First-principles data

anti-Ruddlesden-Popper Na4OI2(001)/tetragonal AlInAs2(100) [zincblende (110)] / r2SCAN+rVV10 / work of separation (WoS) 0.19 J m-2 / shortest nearest-neighbor distance across the interface 3.49 Å / potential step due to the interface dipole -0.42 eV
tetragonal BaTe2(112)/rhombohedral BaTiO3(11-20) / r2SCAN+rVV10 / work of separation (WoS) 0.97 J m-2 / shortest nearest-neighbor distance across the interface 2.49 Å / potential step due to the interface dipole 0.03 eV
Ag(001) on Mg2SiO4(100) (olivine structure) / r2SCAN+rVV10 (remark: this method failed a lab check: a work of adhesion's change between two substrates) / interfacial cleavage energy 0.85 J m-2 / adhesion energy W_ad (capped at twice the metal's surface energy) 0.85 J m-2 / angle of contact 110 °
Zn(0001)/LaGaO3(120) / r2SCAN+rVV10 (remark: this method failed a lab check: a work of adhesion's change between two substrates) / interfacial cleavage energy 0.82 J m-2 / adhesion energy W_ad (capped at twice the metal's surface energy) 0.82 J m-2 / angle of contact 65 °
rhombohedral Bi(01-12)/tetragonal Ni3P(101) / r2SCAN+rVV10 / work of separation (WoS) 1.81 J m-2 / shortest nearest-neighbor distance across the interface 2.65 Å / ΔΦ (Bi relative to Ni3P) -0.97 eV
Au(001) on SrO-ended SrTiO3(001) (cubic perovskite structure) / r2SCAN+rVV10 (remark: this method failed a lab check: a work of adhesion's change between two substrates) / interfacial cleavage energy 0.81 J m-2 / adhesion energy W_ad (capped at twice the metal's surface energy) 0.81 J m-2 / angle of contact 115 °
cubic AuZn(100)/hexagonal CdS(11-20) / r2SCAN+rVV10 (remark: this method failed a lab check: work of separation) / work of separation (WoS) 1.11 J m-2
W5Si3-type V5Si3(101)/orthorhombic CoB(001) / r2SCAN+rVV10 / work of separation (WoS) 4.75 J m-2 / shortest nearest-neighbor distance across the interface 2.05 Å / ΔΦ (V5Si3 relative to CoB) -1.14 eV
Pm-3m LaAlO3(100) on Cm AlGa3N4(010) [wurtzite (11-20)] / r2SCAN+rVV10 / work of separation (WoS) 2.66 J m-2 / shortest nearest-neighbor distance across the interface 1.86 Å / potential step due to the interface dipole -1.19 eV
I4/mcm Mo5Si3(100) on Fm-3m Th(100) / r2SCAN+rVV10 / work of separation (WoS) 3.52 J m-2 / shortest nearest-neighbor distance across the interface 2.78 Å / ΔΦ (Mo5Si3 relative to Th) 0.78 eV
tetragonal AgInSe2(103)/orthorhombic SiSe2(110) / r2SCAN+rVV10 / work of separation (WoS) 0.23 J m-2 / shortest nearest-neighbor distance across the interface 2.72 Å / potential step due to the interface dipole 0.61 eV
P213 RhSi(100) on P-6m2 TaN(10-10) / r2SCAN+rVV10 / work of separation (WoS) 1.66 J m-2 / shortest nearest-neighbor distance across the interface 1.86 Å / ΔΦ (RhSi relative to TaN) -0.83 eV
β-BaCu4S3(011)/tetragonal BaTiO3(210) / r2SCAN+rVV10 / work of separation (WoS) 1.08 J m-2 / shortest nearest-neighbor distance across the interface 2.60 Å / potential step due to the interface dipole 2.24 eV
BL La2GeI2 (SG #166) / r2SCAN+rVV10 / reversible work of separation per unit interface area 0.204 J m-2 / in-plane interlayer spring constant per unit area (k_∥) 9.1 GPa/nm / interlayer gap between outermost atomic planes 3.361 Å
cubic LaRu2(110)/hexagonal Nb3Te4(10-10) / r2SCAN+rVV10 / work of separation (WoS) 2.47 J m-2 / shortest nearest-neighbor distance across the interface 2.51 Å / ΔΦ (LaRu2 relative to Nb3Te4) -1.05 eV
A15 W(110)/cubic GaAs(110) / r2SCAN+rVV10 (remark: this method failed a lab check: work of separation) / work of separation (WoS) 3.02 J m-2
orthorhombic Mo2C(010)/cubic PbTe(111) / r2SCAN+rVV10 (remark: this method failed a lab check: work of separation) / work of separation (WoS) 1.73 J m-2
full-Heusler Co2MnGe(111)/zinc-blende BN(110) / r2SCAN+rVV10 (remark: this method failed a lab check: work of separation) / work of separation (WoS) 2.41 J m-2
hexagonal La(0001)/face-centered cubic Pd(111) / r2SCAN+rVV10 / work of separation (WoS) 4.25 J m-2 / shortest nearest-neighbor distance across the interface 2.52 Å / ΔΦ (La relative to Pd) -1.93 eV
tetragonal HfH2(112)/cubic Co2MnSi(110) / r2SCAN+rVV10 / work of separation (WoS) 2.79 J m-2 / shortest nearest-neighbor distance across the interface 1.98 Å / ΔΦ (HfH2 relative to Co2MnSi) -1.47 eV
Sb(0001) on CaSnO3(001) (orthorhombic perovskite structure) / r2SCAN+rVV10 (remark: this method failed a lab check: a work of adhesion's change between two substrates) / interfacial cleavage energy 0.43 J m-2 / adhesion energy W_ad (capped at twice the metal's surface energy) 0.43 J m-2 / angle of contact 65 °
rhombohedral NaHoS2(10-14)/antiferroelectric PbZrO3(100) / r2SCAN+rVV10 / work of separation (WoS) 0.75 J m-2 / shortest nearest-neighbor distance across the interface 2.14 Å / potential step due to the interface dipole -0.02 eV
Fe(110)/TiO2-terminated BaTiO3(001) / r2SCAN+rVV10 (remark: this method failed a lab check: a work of adhesion's change between two substrates) / interfacial cleavage energy 2.14 J m-2 / adhesion energy W_ad (capped at twice the metal's surface energy) 2.14 J m-2 / angle of contact 104 °
full-Heusler Co2FeAl(111)/hexagonal MoSe2(0001) / r2SCAN+rVV10 (remark: this method failed a lab check: work of separation) / work of separation (WoS) 1.33 J m-2